{"compound": "AgAuBaSiTe4", "space_group": "C2, no. 5", "method": "r2SCAN+rVV10", "mean Bader basin volume (Ag) [Å³]": 23.7, "mean Bader basin volume (Ba) [Å³]": 29.2, "mean Bader basin volume (Au) [Å³]": 27.8, "mean Bader basin volume (Si) [Å³]": 15.8, "mean Bader basin volume (Te) [Å³]": 39.7}
{"compound": "beta-AlBaF5", "method": "DFT-r2SCAN", "mean Bader basin volume (Ba) [Å³]": 23.5, "mean Bader basin volume (Al) [Å³]": 3.0, "mean Bader basin volume (F) [Å³]": 13.7}
{"compound": "CeCl2F", "space_group": "C2/c, no. 15", "method": "r2SCAN+U", "mean Bader basin volume (Ce) [Å³]": 18.7, "mean Bader basin volume (Cl) [Å³]": 29.3, "mean Bader basin volume (F) [Å³]": 15.8}
{"compound": "pyroxmangite (MnSiO3)", "space_group": "P-1", "method": "r2SCAN+U", "mean Bader basin volume (Mn) [Å³]": 10.5, "mean Bader basin volume (Si) [Å³]": 2.8, "mean Bader basin volume (O) [Å³]": 14.9}